Computed values

With DFT (PBEsol), we obtain for a neutral Li interstitial defect in TaNbO5 (Pm) (supercell of 28 atoms) a calculated maximum bandgap in the neighbourhood of the Fermi energy of 1.859 eV and a calculated occupied-unoccupied gap of 0.000 eV.
With hybrid DFT (HSE06), we obtain for Cd4SSe2Te (Pma2) a calculated maximum bandgap in the neighbourhood of the Fermi energy of 1.266 eV and a calculated occupied-unoccupied gap of 1.266 eV.
With DFT (r2SCAN), we obtain for a neutral Sc-on-In antisite (site 1 of 2) in ScIn2N3 (P3m1) (24-atom cell) a calculated maximum bandgap in the neighbourhood of the Fermi energy of 1.316 eV and a calculated occupied-unoccupied gap of 1.316 eV.
Calculations on Ga6AlAs6Sb (R3m) with HISS+SOC yield a calculated maximum bandgap in the neighbourhood of the Fermi energy of 0.520 eV and a calculated occupied-unoccupied gap of 0.520 eV.
With RS-DDH, we obtain for a neutral Te vacancy in TeOSe (P21/m) (24-atom cell) a calculated maximum bandgap in the neighbourhood of the Fermi energy of 1.252 eV and a calculated occupied-unoccupied gap of 1.252 eV.
With HISS, we obtain for N at the O position (4-fold site) in LaSbO4 (C2/c) (1/16 substitution) (remark: doubtful) a calculated maximum bandgap in the neighbourhood of the Fermi energy of 3.614 eV.
With revTPSS, we obtain for a neutral Si-site vacancy (next to 3 C) in ordered Si3.5Ge1.5C2 (R3) (supercell of 42 atoms) a calculated maximum bandgap in the neighbourhood of the Fermi energy of 0.230 eV and a calculated occupied-unoccupied gap of 0.230 eV.
Calculations on Tl2BiAsTe4 (P2/m) with hybrid DFT (HSE06) yield a calculated maximum bandgap in the neighbourhood of the Fermi energy of 0.407 eV and a calculated occupied-unoccupied gap of 0.407 eV.